DFT results

With r2SCAN+rVV10, we obtain for the barium iridium copper nitride Ba2IrCuN (P4/mmm, #123) an ε′(633 nm) of -0.72 and an absorptive part ε2 of the complex permittivity for 633 nm light of 12.
With r2SCAN meta-GGA, we obtain for the platinum germanide Pt2Ge (P4/nmm, #129) an ε′(633 nm) of -2.6 and an absorptive part ε2 of the complex permittivity for 633 nm light of 20.
Calculations on intermetallic PdBi3 (Im-3, #204) with r2SCAN+rVV10 yield an ε′(633 nm) of -9.5 and an absorptive part ε2 of the complex permittivity for 633 nm light of 21.
Calculations on intermetallic BaAg2In2 (I4/mmm, #139) with r2SCAN meta-GGA yield an ε′(633 nm) of -8.1 and an absorptive part ε2 of the complex permittivity for 633 nm light of 14.
With r2SCAN meta-GGA, we obtain for intermetallic Hf3Ti2Sn3 (P63/mcm, #193) an ε′(633 nm) of 5.0 and an absorptive part ε2 of the complex permittivity for 633 nm light of 26.
Calculations on intermetallic ThCu2 (P6/mmm, #191) with r2SCAN meta-GGA yield an ε′(633 nm) of -17 and an absorptive part ε2 of the complex permittivity for 633 nm light of 17.
With r2SCAN meta-GGA, we obtain for Sc4Ni3Au (R-3m) an ε′(633 nm) of -0.71 and an absorptive part ε2 of the complex permittivity for 633 nm light of 7.0.
Calculations on CaNiAl5 (P4/mmm) with r2SCAN meta-GGA yield an ε′(633 nm) of -1.2 and an absorptive part ε2 of the complex permittivity for 633 nm light of 27.
Calculations on intermetallic Ba3Pd8Bi (R3m, #160) with r2SCAN meta-GGA yield an ε′(633 nm) of 4.7 and an absorptive part ε2 of the complex permittivity for 633 nm light of 17.
Calculations on Ca2PtZn2 (C2/c) with r2SCAN meta-GGA yield an ε′(633 nm) of -11 and an absorptive part ε2 of the complex permittivity for 633 nm light of 11.
With r2SCAN meta-GGA, we obtain for intermetallic Pt12Cu3Ga (P4/mmm, #123) an ε′(633 nm) of -17 and an absorptive part ε2 of the complex permittivity for 633 nm light of 22.
With r2SCAN meta-GGA, we obtain for the yttrium scandium oxide YScO2 (R-3m, #166) an ε′(633 nm) of -3.1 and an absorptive part ε2 of the complex permittivity for 633 nm light of 6.7.
Calculations on HfTiP2 (P63mc) with r2SCAN meta-GGA yield an ε′(633 nm) of -2.4 and an absorptive part ε2 of the complex permittivity for 633 nm light of 18.
With r2SCAN meta-GGA, we obtain for SrRh6Bi4 (P-6m2) an ε′(633 nm) of 2.5 and an absorptive part ε2 of the complex permittivity for 633 nm light of 23.
Calculations on KCuZrTe2S (Cmcm) with r2SCAN+rVV10 yield an ε′(633 nm) of 14 and an absorptive part ε2 of the complex permittivity for 633 nm light of 7.2.
Calculations on intermetallic LaHfCo (P4/nmm, #129) with r2SCAN meta-GGA yield an ε′(633 nm) of 2.1 and an absorptive part ε2 of the complex permittivity for 633 nm light of 23.
Calculations on intermetallic Sr3ScIn4 (P4/mmm, #123) with r2SCAN meta-GGA yield an ε′(633 nm) of -6.1 and an absorptive part ε2 of the complex permittivity for 633 nm light of 15.
Calculations on intermetallic ZnGa2Bi2 (P4/mbm, #127) with r2SCAN meta-GGA yield an ε′(633 nm) of -33 and an absorptive part ε2 of the complex permittivity for 633 nm light of 17.
Calculations on intermetallic Ca2Cu3ZnGa4 (P-4m2, #115) with r2SCAN meta-GGA yield an ε′(633 nm) of -14 and an absorptive part ε2 of the complex permittivity for 633 nm light of 17.
Calculations on CeB2C (R-3m) with r2SCAN meta-GGA yield an ε′(633 nm) of 4.4 and an absorptive part ε2 of the complex permittivity for 633 nm light of 15.
With r2SCAN meta-GGA, we obtain for Pd7Al2Sn (I4/mmm) an ε′(633 nm) of -6.2 and an absorptive part ε2 of the complex permittivity for 633 nm light of 16.
Calculations on intermetallic RhPt (C2/m, #12) with r2SCAN meta-GGA yield an ε′(633 nm) of -33 and an absorptive part ε2 of the complex permittivity for 633 nm light of 27.
Calculations on the lanthanum palladium zinc silicide La2Pd4ZnSi3 (P-4m2, #115) with r2SCAN meta-GGA yield an ε′(633 nm) of -1.9 and an absorptive part ε2 of the complex permittivity for 633 nm light of 13.
With r2SCAN meta-GGA, we obtain for the nickel cadmium phosphide Ni4CdP3 (Imm2, #44) an ε′(633 nm) of -0.23 and an absorptive part ε2 of the complex permittivity for 633 nm light of 20.
Calculations on intermetallic Pd8AgZn2 (C2/m, #12) with r2SCAN meta-GGA yield an ε′(633 nm) of -9.9 and an absorptive part ε2 of the complex permittivity for 633 nm light of 19.
With r2SCAN meta-GGA, we obtain for Zr6IrBi2 (P-62m) an ε′(633 nm) of 0.66 and an absorptive part ε2 of the complex permittivity for 633 nm light of 21.
Calculations on Y8Sb3Te4S (R-3m, #166) with r2SCAN+rVV10 yield an ε′(633 nm) of 4.4 and an absorptive part ε2 of the complex permittivity for 633 nm light of 5.3.
With r2SCAN meta-GGA, we obtain for intermetallic BaCaMgZn (F-43m, #216) an ε′(633 nm) of -6.7 and an absorptive part ε2 of the complex permittivity for 633 nm light of 13.
Calculations on La3Pt2In3 (P-62m) with r2SCAN meta-GGA yield an ε′(633 nm) of -7.3 and an absorptive part ε2 of the complex permittivity for 633 nm light of 14.
With r2SCAN meta-GGA, we obtain for intermetallic Pt2Ag5 (C2/m, #12) an ε′(633 nm) of -8.0 and an absorptive part ε2 of the complex permittivity for 633 nm light of 15.
Calculations on IrSi2 (Fm-3m) with r2SCAN meta-GGA yield an ε′(633 nm) of -9.1 and an absorptive part ε2 of the complex permittivity for 633 nm light of 6.2.
With r2SCAN meta-GGA, we obtain for β-Nb2N (P-31m) an ε′(633 nm) of 4.7 and an absorptive part ε2 of the complex permittivity for 633 nm light of 26.